{"compound": "RbPbMn2Br8", "space_group": "P-3", "method": "DFT-r2SCAN", "mean spins with what they induce (Mn) [μB]": 4.49}
{"compound": "EuSnBr4", "space_group": "R-3m", "method": "r²SCAN+U", "mean spins with what they induce (Eu) [μB]": 6.97}
{"compound": "Sr2FeAlO5", "space_group": "Cmc21", "method": "r²SCAN+U", "mean spins with what they induce (Fe) [μB]": 5}
{"compound": "SrFeAl4", "space_group": "Pmma", "method": "DFT-r2SCAN", "mean spins with what they induce (Fe) [μB]": 1.47}